{"formula": "Sr3Rh2Zn", "sg": "R-3c, no. 167", "xc": "DFT (r2SCAN)", "spectral width of the hyperbolic regime [eV]": 0.00, "mean imaginary part of the interband dielectric function from 800 to 2500 nm": 15}
{"formula": "SnSeCl", "sg": "P-1, no. 2", "xc": "r2SCAN+rVV10", "mean Bader basin volume V_Bader of Sn [Å^3]": 23.1, "mean Bader basin volume V_Bader of Se [Å^3]": 36.2, "mean Bader basin volume V_Bader of Cl [Å^3]": 33.8}
{"formula": "ZrNb7", "sg": "R-3m, no. 166", "xc": "DFT (r2SCAN)", "ε′(633 nm)": -4.2, "imaginary part of the dielectric function at 633 nm": 14}
{"formula": "NbV2Ru", "sg": "Fm-3m, no. 225", "xc": "DFT (r2SCAN)", "first-neighbor distance r(Nb–V) [Å]": 2.65, "first-neighbor distance r(V–Ru) [Å]": 2.65}